Calculated properties

DFT (r2SCAN) run on Ga vacancy with added 2 H near the interface of SiO2 on the polar faces of GaN, 3.3 Å deep in GaN, interface 1, Ga-face (0001) GaN/SiO2 (remark: one site in one model; the same calculation in HSE06 missed its lab check) finished: E(0/-1) − E_V, with E_V of GaN = 0.44 eV
HISS run on C_Ga near the Si3N4/GaN heterointerface on the polar faces, 0.5 Å deep in GaN, interface 1, Ga-face (0001) GaN/Si3N4 (remark: one site in one model; a metastable level in HSE06; the same calculation in HSE06 missed its lab check) finished: E(+1/0) − E_V, with E_V of GaN = 3.49 eV
TASK run on Ga_Al near the Al2O3/GaN(0001) interface, 4.9 Å inside the a-Al2O3 layer, measured from interface 2 with the N-face (000-1) of GaN, site bonded to 5 O atoms (remark: one site in one model; one charge is only metastable; includes a wider rearrangement of the stack; the same calculation in HSE06 missed its lab check) finished: E(0/-1) − E_V, with E_V of GaN = 4.85 eV
hybrid DFT (HSE06) run on V_Ga near the interface of Al2SiO5 with the (0001) face of GaN, 3.5 Å deep in GaN, interface 1, Ga-face (0001) GaN/Al2SiO5 (remark: one site in one model; the defect moves or rebonds away from this site; includes a wider rearrangement of the stack; an unsure charge correction; this method missed its lab check) finished: E(+4/+3) − E_V, with E_V of GaN = 0.77 eV
DFT (r2SCAN) run on Al vacancy near the heterointerface of Al0.5Ga0.5N grown pseudomorphically on GaN(0001), 3.5 Å inside Al0.5Ga0.5N, measured from interface 2 with the N-polar (000-1) face of GaN, bonded to 4 N (remark: one site in one model; one charge is only metastable; the defect moves or rebonds away from this site; not converged with the cell's size; the same calculation in HSE06 missed its lab check) finished: E(+4/+3) − E_V, with E_V of GaN = -0.61 eV, E(+3/0) − E_V, with E_V of GaN = -0.05 eV